Computed values

According to r2SCAN-D4//ωB97X-D3(BJ), the gas-phase dissociative ionization e⁻ + Zr(GeH3)(NMe2)3 → Zr(GeH3)(NMe2)2 + NMe2⁺ (rearranged) + 2 e⁻ (remark: not checked against measurements) has a thermochemical threshold energy at 0 K of 9.77 eV.